Simulation summary

Cu3NbS3Se (space group R3m) | r²SCAN | ΔH_f: -0.71 eV/atom